formula; space group; system; theory; surface energy γ [J m-2]
orthorhombic Pt₂Ga; Pmma; (610) slab; r2SCAN meta-GGA; 1.49
rhombohedral CuTi₂S₄; R3̄m; (011̄5) slab; r2SCAN meta-GGA; 0.53
tetragonal Ba₈Sb₄H₂O; I4/mmm; (112) slab; r2SCAN+rVV10; 0.60
CsB3O5; P212121; (011) surface; r2SCAN meta-GGA; 0.47
orthorhombic CuAlTeS; I2₁2₁2₁; (011) slab; r2SCAN meta-GGA; 0.42
Ca2Pd3AuSi4; P-4m2; (112) surface; r2SCAN meta-GGA; 1.08
rhombohedral Y₂AgZn₁₆; R3m; (101̄1) slab; r2SCAN meta-GGA; 1.26
hexagonal LiGaGe; P6₃mc; (101̄0) slab; r2SCAN meta-GGA; 0.75
HfRu3B; Pm-3m; (210) surface; r2SCAN meta-GGA; 2.97
monoclinic CaY₅; Cm; (001) slab; DFT-LDA; 0.93
orthorhombic Zr₂Zn₂Al; Cmmm; (010) slab; r2SCAN meta-GGA; 1.81
NiAs-type titanium arsenide; -; (101̄0) slab; r2SCAN+rVV10; 1.51